Computed values

## (10$\bar{1}$0)-oriented V$_{4}$SiC$_{3}$ surface (space group P6$_{3}$/mmc, no. 194)
r2SCAN results
WF: 4.19 eV

## (023)-oriented Hf$_{4}$AlC$_{2}$ surface (space group Cmcm, no. 63)
r2SCAN results
WF: 3.66 eV

## TaNi4Al3 (space group R-3m), (11-20) surface, no spin
r2SCAN results
WF: 4.64 eV

## (201)-oriented ScPtGe surface (space group Pnma, no. 62)
r2SCAN+rVV10 results
WF: 3.93 eV

## (310)-oriented A15 Mo$_{3}$Ga surface
r2SCAN results
WF: 4.39 eV

## (30$\bar{3}$2)-oriented SrLa$_{2}$Ga$_{6}$ surface (space group P6/mmm, no. 191)
r2SCAN results
WF: 3.52 eV

## Sc3BiO (space group Pm-3m), (111) surface
r2SCAN+rVV10 results
WF: 3.76 eV

## (151)-oriented TiNb$_{4}$In surface (space group Cmmm, no. 65)
r2SCAN results
WF: 4.16 eV

## (112)-oriented MgSn surface (space group P4/mmm, no. 123)
r2SCAN results
WF: 3.87 eV

## (101)-oriented Ca$_{3}$Ni$_{4}$Si$_{4}$ surface (space group Immm, no. 71), spin-paired calculation
PBEsol results
WF: 2.76 eV

## (332)-oriented dizirconium silicide surface (space group I4/mcm, no. 140)
r2SCAN results
WF: 3.91 eV

## (10$\bar{1}$2)-oriented LuCo$_{3}$Be$_{2}$ surface (space group P6/mmm, no. 191)
PBEsol results
WF: 4.00 eV